DFT results

HISS gives an As dopant on an O site in β-gallium(III) oxide (O site surrounded by 4 Ga atoms averaging 2.01 Å away, m_tot(q = +3) = 0 μB, m_tot(q = +2) = 1 μB, q = +2 not in its ground-state configuration) (remark: it has rearranged away from the named sites; one charge is never the lowest (negative U); the carrier changes its orbital on the way; the host also self-traps holes; from an extrapolated curve; such barriers missed their lab check, and real ones can be far lower) a Marcus activation energy for hole capture by the defect in charge state +2 of 0.54 eV.